Calculated properties

We ran DFT-r2SCAN on RbSn16Si3Sb3 (R3m) and found that its formation energy is 0.10 eV/atom.
When hexagonal Hf3 N6 Ta1 Ti2 (P-6m2, #187) is calculated with DFT-r2SCAN, the magnetic moment is 0.00 μB/atom.
We ran DFT-r2SCAN on YTaO4 (I41/amd) and found that its magnetic moment is 0.00 μB/atom.
When triclinic Ca4 Fe1 O12 V3 (P-1, #2) is calculated with r2SCAN+U, the magnetic moment is 0.00 μB/atom.
We ran DFT-r2SCAN on the (01-15) surface of rhombohedral C1 S4 Ti5 (R-3m, #166) and found that its surface energy is 1.68 J/m2.
When monoclinic O3 Sb1 Sr1 (P2_1/c, #14) is calculated with DFT-r2SCAN, the magnetic moment is 0.00 μB/atom.
When monoclinic Cs1 Lu2 O6 Ta1 (C2/m, #12) is calculated with r2SCANh, the static dielectric constant is 13.3.
When Ta3Si2N6 (R-3m) is calculated with r2SCAN+D4, the calculated band gap is 0.00 eV.
When triclinic Cr1 O8 Ta2 Zn2 (P-1, #2) is calculated with r2SCAN+U, the bulk modulus is 127 GPa.
We ran DFT-r2SCAN on trigonal Al3 Co1 Cu1 (P3m1, #156) (spin-orbit: if heavy) and found that its resistivity at 300 K of a square wire 8 nm wide in r2SCAN, with any correction for spin-orbit coupling is 23.6 μΩ cm.
We ran r2SCAN+U on LiV2O5 (Pnma) and found that its calculated band gap is 1.07 eV.
We ran r2SCAN+rVV10 on tetragonal Ba1 Hf2 K3 O12 W2 (P-4m2, #115) and found that its plasma frequency along a is 2.69 eV, its plasma frequency along b is 2.69 eV, its plasma frequency along c is 2.72 eV and its highest plasma frequency of any direction is 2.72 eV.
We ran DFT-r2SCAN on Mo3SBr3 (R-3) and found that its largest atomic moment is 0.39 μB, its magnetisation is 0.00 T and its lead of parallel spins over the best other order is -8 meV per magnetic atom.
We ran r2SCAN with the coupling to phonons on tetragonal Ag1 Cd1 Cu4 Se4 Sn2 Te4 (P-42m, #111) and found that its Sommerfeld coefficient γ in r2SCAN is 15.46 mJ/(mol K²).
We ran r2SCAN+rVV10 on the (10-10) surface of CClF3 (R3m) and found that its surface energy is 0.09 J/m2.
When cubic Hf1 Mo1 (Pm-3m, #221) is calculated with DFT-r2SCAN, the bulk modulus is 167 GPa.